Calculated properties

Formula	Space group	System	Theory	Energy relative to the unstrained cell [meV/atom]	Shear stress [GPa]
UO3	P212121	+1.8% shear strain between [100] and [010]	DFT-PBEsol	1.472	1.988